orthorhombic CrO4Tl5 (space group #59) by PBE+U → length of lattice vector a 7.333 angstrom, cell length b 7.537 angstrom, lattice parameter c 9.380 angstrom
monoclinic AsClO4Y4 (space group #10), +1% uniaxial strain along [010] by DFT (PBE) → cell volume per atom 17.4 Å³/atom
ordered Sn0.5Ge0.5Sb2Te4, 2D sheet, +2% biaxial strain in its plane by DFT (PBEsol) → VBM depth below vacuum 4.80 eV
Ga3Al3AsP5 (space group P1), at 1 GPa by DFT (PBE) → length of lattice vector a 5.522 angstrom, cell length b 6.758 angstrom, lattice parameter c 7.806 angstrom, D_calc 3.422 g/cm^3, ⟨d_NN⟩ 2.379 angstrom, smallest first-neighbour distance of aluminum 2.370 angstrom
orthorhombic Al8CoCu2Ni5 (space group #65) by DFT (PBEsol) → D_calc 6.046 g/cm^3, ⟨d_NN⟩ 2.483 angstrom, length of lattice vector a 5.756 angstrom, cell length b 8.143 angstrom, lattice parameter c 8.149 angstrom, average of the 14 shortest interatomic distances from the Co site 2.651 angstrom
MoVS2Te2 (space group P3m1), +0.75% uniaxial strain along [1-100] by PBE+D3(BJ) → electronic DOS in a window of about ±0.2 eV centered on the Fermi energy 0.295 states/eV per atom, spin polarization P close to the Fermi level -56.76 %, largest single-site spin moment (m_max) 0.596 μ_B, E(ε) − E(0) 0.547 meV atom⁻¹, longitudinal stress in uniaxial tension (+) or compression (−) 1.077 GPa
tetragonal ordered Cd0.25Zn0.75S0.5Te0.5 (space group #115) by DFT (PBE) → length of lattice vector a 4.187 angstrom, lattice parameter c 11.84 angstrom, D_calc 5.024 g/cm^3, ⟨d_NN⟩ 2.525 angstrom, smallest first-neighbour distance of sulfur 2.420 angstrom, longest center-to-vertex distance in the S coordination polyhedron 2.431 angstrom
hexagonal MoSSe (space group #186) by PBE+D3(BJ) → length of lattice vector a 3.212 angstrom, lattice parameter c 12.37 angstrom, D_calc 6.221 g/cm^3, ⟨d_NN⟩ 2.444 angstrom, smallest first-neighbour distance of molybdenum 2.403 angstrom, longest center-to-vertex distance in the Mo coordination polyhedron 2.525 angstrom
tetragonal CsFGeI2 (space group #123) by PBE0 → computed E_g 1.91 eV
trigonal GeSeSn2Te2 (space group #156) by PBE0@PBE → computed E_g^dir 1.124 eV
orthorhombic BiCuO2 (space group #71), -2.25% biaxial strain in the (010) plane, other dimensions held by hybrid DFT (HSE06) → computed E_g 1.61 eV
InGaSb2 (space group P3m1), at 2 GPa by PET-OMat-S (machine-learned potential) → cell volume per atom 31.8 Å³/atom